surface species AlH(Me-amd) on aluminum/iridium-terminated IrAl(110), Me-amd: N,N'-dimethylacetamidinate by rev-vdW-DF2 (remark: a bond is so stretched that an adsorbate may be little more than its pieces) -> shortest adsorbate-to-substrate Al–Ir bond distance 2.42 Å, shortest Al_ads–Al_surf distance 2.96 Å, shortest adsorbate-to-substrate H–Ir bond distance 1.64 Å, maximum Al-N bond length within the adsorbate 1.93 Å, maximum C-N bond length within the adsorbate 1.45 Å, Al-C bond length of the adsorbed species 2.35 Å